First-principles data

r²SCAN gives Y6Bi17IrO36 (P1) a ΔEf of -1.83 eV per atom.

r²SCAN gives NaPd3S4 (Pm-3n) a density of 5.38 g/cm3, a formation energy with respect to competing phases of 107 meV per atom, an E_coh of 3.66 eV per atom and a total density of states (TDOS) at EF of 0.71 per eV per atom.